Task: estimate the HSE06 on r2SCAN geometries result for a-InGaZnO (In:Ga:Zn = 2:1:1) (pristine) (remark: such values missed their lab check, which had only other elements; a learned potential made the glass).
Answer: average magnitude of the ¹¹⁵In quadrupole coupling constant C_Q (mean of 8 melt-quenched structures) 208 MHz, ¹¹⁵In ⟨abs(C_Q)⟩ (min over 8 quenched cells) 193 MHz, ¹¹⁵In NMR quadrupolar coupling C_Q (mean absolute value, maximum over 8 melt-quench models) 220 MHz and 1σ spread in mean magnitude of C_Q for ¹¹⁵In between 8 independently quenched samples 10 MHz

Task: estimate the r2SCAN result for the 24 In atoms in amorphous In-Ga oxide (In:Ga = 1:2) (defect-free, quenched sample 4) (remark: such values missed their lab check, which had only other elements; a learned potential made the glass).
Answer: overall mean magnitude of the ¹¹⁵In NMR quadrupolar coupling C_Q 205 MHz, mean abs(C_Q) of ¹¹⁵In (10 sites, In–O CN = 5) 212 MHz and mean abs(C_Q) of ¹¹⁵In (13 sites, In–O CN = 6) 200 MHz

Q: What does HSE06 on r2SCAN geometries give for the 12 In atoms in In-Zn-O in the amorphous phase (In:Zn at. ratio 1:5) (melt-quench model no. 3, without defects) (remark: such values missed their lab check, which had only other elements; a learned potential made the glass)?
A: The overall mean magnitude of the ¹¹⁵In NMR quadrupolar coupling C_Q is 197 MHz, the mean abs(C_Q) of ¹¹⁵In (6 sites, In–O CN = 5) is 218 MHz and the mean abs(C_Q) of ¹¹⁵In (6 sites, In–O CN = 6) is 176 MHz.

Task: estimate the r2SCAN result for the 60 In atoms in a-InGaZnO (In:Ga:Zn = 10:1:1) (melt-quench model no. 5, without defects) (remark: such values missed their lab check, which had only other elements; a learned potential made the glass).
Answer: overall mean magnitude of the ¹¹⁵In NMR quadrupolar coupling C_Q 197 MHz, mean abs(C_Q) of ¹¹⁵In (31 sites, In–O CN = 5) 211 MHz and mean abs(C_Q) of ¹¹⁵In (29 sites, In–O CN = 6) 182 MHz